{"compound": "regular O atom near the a-HfO₂/a-In₃GaZn₂O₈ interface", "system": "2.8 Å into the amorphous In3GaZn2O8 from interface 2, total charge +1, reaction: O-H → H on another O, sought towards the channel's middle", "method": "r2SCAN + transition-state theory with a kT/h prefactor", "remark": "one path at one site in one model; an end point may not be fully relaxed; the products have a lower arrangement; not checked against measurements", "log10 of the backward rate constant in s⁻¹, including ZPE correction, at 125 °C": 8.8, "log10 of the backward rate constant in s⁻¹, including ZPE correction, at 400 °C": 10.7}
{"compound": "regular O atom near the a-Al₂O₃/a-InGaZn₄O₇ interface", "system": "0.7 Å into the amorphous Al2O3 from interface 1, total charge +1, reaction: O-H → H on another O, sought towards the channel's middle", "method": "HSE06 + transition-state theory with a kT/h prefactor", "remark": "one path at one site in one model; not checked against measurements", "log10 of the backward rate constant in s⁻¹, including ZPE correction, at 125 °C": 10.2, "log10 of the backward rate constant in s⁻¹, including ZPE correction, at 400 °C": 11.5}
{"compound": "N vacancy near the Si₃N₄/GaN interface, polar faces of GaN", "system": "6.0 Å into the GaN from interface 2, the N face, (000-1), of GaN against Si3N4, total charge +2, reaction: H in the N vacancy → the vacancy + H on a nearby anion", "method": "r2SCAN + transition-state theory with a kT/h prefactor", "remark": "one path at one site in one model; the products have a lower arrangement; not checked against measurements", "log10 of the backward rate constant in s⁻¹, including ZPE correction, at 125 °C": 0.2, "log10 of the backward rate constant in s⁻¹, including ZPE correction, at 400 °C": 5.6}
{"compound": "oxygen vacancy near the a-HfO₂/a-SiO₂ interface", "system": "2.0 Å into the amorphous HfO2 from interface 1, total charge +1, reaction: H in the O vacancy → the vacancy + H on a nearby anion", "method": "HSE06 + transition-state theory with a kT/h prefactor", "remark": "one path at one site in one model; the products have a lower arrangement; not checked against measurements", "log10 of the backward rate constant in s⁻¹, including ZPE correction, at 125 °C": 10.0, "log10 of the backward rate constant in s⁻¹, including ZPE correction, at 400 °C": 11.4}
{"compound": "near-interface Ge dangling bond with two Si and one Ge back-bonds at SiO₂ on strain-relaxed Si₀.₇₅Ge₀.₂₅(001)", "system": "1.4 Å into the Si0.75Ge0.25 from interface 1, total charge 0, reaction: Ge• + H2 → Ge-H + H", "method": "r2SCAN + transition-state theory with a kT/h prefactor", "remark": "one path at one site in one model; the released atom ends up bonded, not free; the same calculation in HSE06 missed its lab check", "log10 of the backward rate constant in s⁻¹, including ZPE correction, at 125 °C": 4.0, "log10 of the backward rate constant in s⁻¹, including ZPE correction, at 400 °C": 7.9}
{"compound": "SiO₂ on (001) silicon (model 2)", "system": "Si dangling bond (backed by three Si, a centre of the Pb family) near the interface, 1.2 Å into the Si from interface 2, total charge 0, reaction: Si-H + H′2 → Si-H′ + HH′", "method": "r2SCAN+rVV10 + transition-state theory with a kT/h prefactor", "remark": "one path at one site in one model; the same calculation in HSE06 missed its lab check", "log10 of the backward rate constant in s⁻¹, including ZPE correction, at 125 °C": -17.9, "log10 of the backward rate constant in s⁻¹, including ZPE correction, at 400 °C": -5.1}
{"compound": "germanium dangling bond back-bonded to three germanium atoms near the interface of Al₂O₃ with Ge(001)", "system": "0.7 Å into the Ge from interface 1, the upper (001) face of Ge against Al2O3, total charge 0, reaction: Ge• + H2O → Ge-OH + H", "method": "HSE06 + transition-state theory with a kT/h prefactor", "remark": "one path at one site in one model; the released atom ends up bonded, not free; not checked against measurements", "log10 of the backward rate constant in s⁻¹, including ZPE correction, at 125 °C": 4.3, "log10 of the backward rate constant in s⁻¹, including ZPE correction, at 400 °C": 8.0}
{"compound": "oxygen vacancy near the a-HfO₂/a-InGaZnO₄ interface", "system": "0.5 Å into the amorphous InGaZnO4 from interface 2, total charge +2, reaction: H in the O vacancy + H on a nearby anion → the vacancy + H2", "method": "HISS + transition-state theory with a kT/h prefactor", "remark": "one path at one site in one model; not checked against measurements", "log10 of the backward rate constant in s⁻¹, including ZPE correction, at 125 °C": 10.0, "log10 of the backward rate constant in s⁻¹, including ZPE correction, at 400 °C": 11.4}